MnPd9Ni2 in #123, neutral antisite Mn on the Pd sublattice (MnPd) (site 1 of 4), 48-atom cell
functional: N12
density of states within about 0.4 eV of the Fermi energy: 1.364 states/eV per atom
spin polarization near E_F: -26.08 %
cell spin magnetic moment: 34.26 Bohr magnetons
maximum atom-resolved spin moment: 3.773 Bohr magnetons

Cd5Se2Te3 in #44, neutral Te vacancy (VTe) (site 2 of 2), 30-atom cell, from the pure elements
functional: r2SCAN
formation energy E_f: 2.77 eV

Sr4RuGaO8 in Cmmm, neutral Sr interstitial, 28-atom cell
functional: optB86b-vdW
remark: not the ground state
cell spin magnetic moment: 4 Bohr magnetons
maximum atom-resolved spin moment: 1.352 Bohr magnetons

ZnCdGe2N4 in Pc
functional: HSE06
calculated band-gap energy: 2.80 eV

WMo3N2 in #115, neutral W vacancy (VW), 24-atom cell
functional: HSE06
density of states within about 0.4 eV of the Fermi energy: 0.429 states/eV per atom

HgO in P3221, As substituting for Hg, 1 in 12
functional: vdW-DF-cx
remark: doubtful: it includes the strain energy of another functional's geometry
substitutional energy: -0.15 eV

SrCaCuSb in #119
functional: r2SCAN
Debye temperature Θ_D from the average sound velocity: 234.1 K

silicon pyrophosphate in #14, neutral O vacancy (VO) (site 2 of 4), 40-atom cell
functional: HSE06
largest atomic shift in the host crystal: 0.224 angstrom

Nb5Te4 in #87, Ga substituting for Nb (GaNb) (12-fold site), 1 in 25
functional: PBEsol
density of states within about 0.4 eV of the Fermi energy: 0.643 states/eV per atom

Mg4IrPdIn2 in #187
functional: r2SCAN
density of states within about 0.2 eV of the Fermi energy: 0.477 states/eV per atom

Hf2Zr2CN in #65, (100) face, 11.3 Å film
functional: PBEsol
surface energy γ: 2.25 J m⁻²

Zn4STe3 in #8
functional: r2SCAN
formation enthalpy: -0.63 eV per atom

Ag5Cu4 in #157, Cd substituting for Ag (CdAg) (next to 8 Ag and 4 Cu), 20% Cd
functional: SCAN+rVV10
density of states within about 0.4 eV of the Fermi energy: 0.272 states/eV per atom

Hf4AlP in P4/mcc, Y substituting for Hf, 1 in 16
functional: TM
density of states within about 0.4 eV of the Fermi energy: 0.694 states/eV per atom

CaY4Pt5, (101) slab, about 10 Å thick ({510} on the underlying cubic axes), with Pd for the outermost Pt
functional: PBEsol
density of states within about 0.2 eV of the Fermi energy: 0.585 states/eV per atom

HfZrN2 in #59, (100) face, 14.1 Å film
functional: HSE06
calculated band-gap energy: 0.00 eV

HfTi3Si4 in #26
functional: mBEEF
remark: doubtful: it includes the strain energy of another functional's geometry
formation enthalpy: -0.71 eV per atom

ZrIrSi, (100) slab, about 13 Å thick
functional: HSE06
calculated band-gap energy: 0.00 eV

In6AlGaSe6S2 in #1
functional: rev-vdW-DF2
atomic volume: 27.8 A^3/atom

Ba2IrO6 in #225, (110) face, 11.4 Å film
functional: LDA
density of states within about 0.2 eV of the Fermi energy: 0.709 states/eV per atom

Hf2In4Ga in #127
functional: r2SCAN
R(589 nm): 54.00 %
index of refraction at 589 nm: 3.442
extinction coefficient κ (λ = 589 nm): 3.194
index of refraction at 193 nm: 0.936
extinction coefficient κ (λ = 193 nm): 2.579

LaHS2 in #11
functional: HSE06
calculated direct band gap: 3.282 eV

PdCr2Te4 in #141, Pb substituting for Cr (PbCr), 1 in 8
functional: PBEsol
substitutional energy: 0.41 eV

HgPb2Br4 in #12, (001) face, 14.4 Å film
functional: r2SCAN
surface energy γ: 0.13 J m⁻²